When YbMgSi in Pnma is calculated with GGA-PBE, the density is 5.68 g/cm^3, the formation energy with respect to competing phases is 14 meV/atom, the atomisation energy per atom is 3.05 eV/atom and the DOS(E<sub>F</sub>) is 0.77 per eV per atom.
When FeMoF<sub>6</sub> in P2/c is calculated with r2SCAN+U, the density is 4.16 g/cm^3 and the formation energy with respect to competing phases is 8 meV/atom.
We ran r²SCAN on RuRh5IrB3 in Cmc21 and found that its density is 12.03 g/cm^3, its formation energy with respect to competing phases is 64 meV/atom, its atomisation energy per atom is 6.15 eV/atom and its DOS(E<sub>F</sub>) is 0.92 per eV per atom.
We ran r²SCAN on NiV2Se4 in C2/m and found that its density is 6.01 g/cm^3.
We ran GGA-PBE on RbAuI<sub>2</sub> in I-42d and found that its density is 3.47 g/cm^3, its formation energy with respect to competing phases is 50 meV/atom and its atomisation energy per atom is 2.37 eV/atom.
We ran r²SCAN on Co<sub>2</sub>RuPd<sub>2</sub> in I4/mmm and found that its density is 10.85 g/cm^3, its atomisation energy per atom is 4.68 eV/atom and its DOS(E<sub>F</sub>) is 0.824 per eV per atom.
When Rb2Na8O5 in I4/mmm is calculated with GGA-PBE, the density is 2.96 g/cm^3, the formation energy with respect to competing phases is 8 meV/atom and the atomisation energy per atom is 2.85 eV/atom.
We ran r²SCAN on BeGa<sub>2</sub>S<sub>4</sub> in Pc and found that its density is 3.38 g/cm^3, its formation energy with respect to competing phases is 9 meV/atom and its atomisation energy per atom is 3.98 eV/atom.
We ran r2SCAN+U on V<sub>2</sub>OF<sub>5</sub> in P1 and found that its density is 3.53 g/cm^3.
We ran r²SCAN on Hg<sub>2</sub>Ge<sub>3</sub>S<sub>7</sub> in P2 and found that its density is 4.43 g/cm^3, its formation energy with respect to competing phases is 51 meV/atom and its atomisation energy per atom is 3.06 eV/atom.
When VWB in Cmcm is calculated with GGA-PBE, the density is 11.81 g/cm^3, the formation energy with respect to competing phases is 55 meV/atom, the atomisation energy per atom is 7.19 eV/atom and the DOS(E<sub>F</sub>) is 0.36 per eV per atom.
In the lab, WTe2 (Pmn21) shows a density of 9.43 g/cm³. We ran r2SCAN+D4 on 2H-WTe<sub>2</sub> and found that its density is 9.10 g/cm^3 and its formation energy with respect to competing phases is 43 meV/atom.
We ran r2SCAN+rVV10 on MgBeN in R-3m and found that its density is 2.71 g/cm^3, its formation energy with respect to competing phases is 122 meV/atom, its atomisation energy per atom is 4.43 eV/atom and its DOS(E<sub>F</sub>) is 0.05 per eV per atom.
When CsI<sub>2</sub>Br in Pnma is calculated with r2SCAN+rVV10, the density is 4.55 g/cm^3, the formation energy with respect to competing phases is -16 meV/atom and the atomisation energy per atom is 2.35 eV/atom.
When CsHgBr in P6<sub>3</sub>/mmc is calculated with r²SCAN, the density is 5.63 g/cm^3, the formation energy with respect to competing phases is 78 meV/atom and the atomisation energy per atom is 2.10 eV/atom.
When Lu<sub>4</sub>N<sub>2</sub>S<sub>3</sub> in Pnnm is calculated with r²SCAN, the density is 7.99 g/cm^3, the formation energy with respect to competing phases is 82 meV/atom and the atomisation energy per atom is 6.10 eV/atom.